First-principles data

According to HSE, interstitial Au in rhombohedral Sb2Te3 (space group R-3m) (remark: a lower state may be missing; this method missed its lab check) has a maximum stable charge state of 1 e and a lowest stable charge state q of -1 e.

According to r²SCAN with HSE06 band edges, Sn on As's site in luzonite Ga3AlAs4 (space group P-43m) (an ordered alloy) (remark: a charge may not be stable; this method missed its lab check) has a maximum stable charge state of 1 e.

At the DD-RSH-CAM level, Co on Ta's site in B-Ta2O5 (space group C2/c) (remark: a further charge may be stable; this method missed its lab check) shows a maximum stable charge state of 6 e and a lowest stable charge state q of -3 e.

According to r²SCAN+rVV10 with HSE06 band edges, Ge_Al in AlGaSb2 (space group P-4m2) (ordered alloy) (remark: this method missed its lab check) has a maximum stable charge state of 1 e and a lowest stable charge state q of 0.00 e.

At the r²SCAN+rVV10 with HSE06 band edges level, Ni_i in Al2AsSb (space group P-4m2) (ordered alloy) (remark: a lower state may be missing; a charge may not be stable) shows a maximum stable charge state of 2 e.

According to r²SCAN with HSE06 band edges, Ce_Ga in gallium phosphide (remark: not checked against measurements) has a maximum stable charge state of 1 e and a lowest stable charge state q of 0.00 e.

According to HSE, Sb_Te in CdMg3Te4 (space group P-43m) (ordered alloy) (remark: a charge may not be stable; not checked against measurements) has a maximum stable charge state of 3 e.

According to DD-RSH-CAM, As_i in S3SeZn4 (space group P-43m) (ordered alloy) (remark: a lower state may be missing; the guest may have taken a host atom's site; this method missed its lab check) has a maximum stable charge state of 3 e.